1. NiTaTi$_2$ in P4/mmm, (110) surface plane, d$_{slab}$ = 8.4 Å: HSE06 work function 4.35 eV
2. BaCo$_2$Si$_2$, (101)-oriented film, film thickness ~11 Å, plane indexed on the ordered lattice, Pb replacing the outermost Si atoms: PBEsol work function 4.02 eV
3. Co2Ni3 in I4/mmm, (001) surface, 17.5 Å film: PBEsol work function 4.85 eV
4. ScZr$_8$ in P6/mmm, (10$\bar{1}$0) surface plane, d$_{slab}$ = 14.9 Å: HSE06 work function 4.29 eV
5. Hf$_2$N$_4$Sc$_3$ in C2/m, (001) surface plane, d$_{slab}$ = 6.7 Å: r²SCAN work function 3.72 eV
6. Zr6N5 in C2/m, (110) surface, 13.9 Å film: PBEsol work function 3.36 eV
7. Nb$_3$Pd, (010)-oriented film, ≈9-Å-thick layer, film plane {110} in the underlying cubic frame, outermost Nb exchanged for Zr: r²SCAN work function 4.06 eV
8. IrLaP$_2$Ru in P4/nmm, (100) surface plane, d$_{slab}$ = 4.2 Å: r²SCAN work function 3.64 eV
9. YNiP2 in I-4m2, (100) surface, 9.4 Å film: PBEsol work function 3.96 eV
10. Si$_2$TaZr$_2$ in P4/mbm, (100) surface plane, d$_{slab}$ = 6.8 Å: TM work function 3.74 eV
11. BaRhCu2 in R-3m, (11-20) surface, 6.4 Å film: PBEsol work function 3.40 eV
12. AuAgCuIn in P3m1, (11-20) surface, 6.0 Å film: SOGGA work function 4.43 eV
13. Hf$_4$Rh$_5$Sc in P4/mmm, (110) surface plane, d$_{slab}$ = 6.9 Å: PBEsol work function 4.11 eV
14. Rh$_2$Sn in Pnma, (110) surface plane, d$_{slab}$ = 8.4 Å: PBEsol work function 4.59 eV
15. Al$_2$Ir$_3$Mo in P4/mmm, (110) surface plane, d$_{slab}$ = 12.2 Å: r2SCAN+SOC work function 4.83 eV
16. CaCu$_4$Zn$_4$ in I4/m, (100) surface plane, d$_{slab}$ = 8.2 Å: r²SCAN (remark: doubtful: the cells may differ in a second way, such as a distortion that only some of them made, so their differences needn't come from the stated change) work function 3.77 eV
17. BrClCuO$_2$Sr$_2$ in I4mm, (100) surface plane, d$_{slab}$ = 9.8 Å: vdW-DF3-opt2 work function 4.54 eV
18. Co$_5$Ir in Cm, (010) surface plane, d$_{slab}$ = 7.6 Å: GAM work function 4.27 eV
19. ordered CdSe$_{0.5}$Te$_{0.5}$ in P4/nmm, (100) surface plane, d$_{slab}$ = 6.2 Å: HSE06 (remark: doubtful: this k-mesh is coarse for a metal) work function 4.87 eV
20. CoPtW$_2$ in I4/mmm, (100) surface plane, d$_{slab}$ = 3.8 Å: r2SCAN+rVV10 work function 4.72 eV
21. Se$_6$TeTi$_2$, Sb$_\text{Te}$ defect in a sheet, 1 in every 5 substituted: r²SCAN work function 5.62 eV
22. C$_2$TaV, (100)-oriented film, around 13 angstroms thick, outermost vanadium swapped out for niobium: HSE06 work function 3.47 eV
23. LaZn2GaAl, (100) film, about 10 Å thick ({100} on the underlying tetragonal axes): BEEF-vdW work function 4.04 eV
24. Y6AsSb5 in C2/m, (010) surface, 19.3 Å film: PBEsol work function 4.15 eV